Computed values

With PBEsol, we obtain for As on the Fe site (site 2 of 2) in hexagonal BaFeO3 (1 in 6) a density of states within about 0.4 eV of the Fermi energy of 0.221 states/eV per atom, an electron spin polarization in an energy window around EF of -77.27 %, a net magnetic moment of the simulation cell (spin only) of 17 Bohr magnetons and a largest atomic spin magnetic moment of 3.559 Bohr magnetons.
With AM05, we obtain for Pt2Sn3 (P63/mmc) a density of states within about 0.4 eV of the Fermi energy of 0.339 states/eV per atom.
Calculations on Sc on the Ti site in titanium nitride (3.7% Sc) with PBEsol yield a density of states within about 0.4 eV of the Fermi energy of 0.390 states/eV per atom.
With SG4, we obtain for La2Cu3PtGe4 (P-4m2) a density of states within about 0.4 eV of the Fermi energy of 0.434 states/eV per atom.
With PBEsol, we obtain for CsAgF3 (I4/mcm) a density of states within about 0.4 eV of the Fermi energy of 0.253 states/eV per atom.
With HSE06, we obtain for BaO2F (R3m) a density of states within about 0.4 eV of the Fermi energy of 0.724 states/eV per atom.
Calculations on Pb on the Al site in Ni4Al (C2/m) (1 in 6) with PBEsol yield a density of states within about 0.4 eV of the Fermi energy of 1.326 states/eV per atom.
Calculations on a neutral Mo interstitial in WTiMo2Se8 (Pmm2) (24-atom cell) with r²SCAN (remark: doubtful: the average over energy may be far from the value at the Fermi level itself, and can even change the other way) yield a density of states within about 0.4 eV of the Fermi energy of 0.099 states/eV per atom.
With MGGAC, we obtain for a neutral Pd-on-Sn antisite in Pd13Sn2 (P-1) (30-atom cell) a density of states within about 0.4 eV of the Fermi energy of 1.158 states/eV per atom.
With HSE06, we obtain for Cl on the N site (site 2 of 2) in ditantalum nitride (P-31m) (1 in 9) a density of states within about 0.4 eV of the Fermi energy of 0.353 states/eV per atom.
With LDA+U, we obtain for Ga on the Si site in GdRu2Si2 (I4/mmm) (10% Ga) a density of states within about 0.4 eV of the Fermi energy of 0.537 states/eV per atom, an electron spin polarization in an energy window around EF of -1.32 %, a net magnetic moment of the simulation cell (spin only) of 36.01 Bohr magnetons and a largest atomic spin magnetic moment of 6.930 Bohr magnetons.
With LDA, we obtain for ZnWSe4 (Pnc2) a density of states within about 0.4 eV of the Fermi energy of 0.436 states/eV per atom.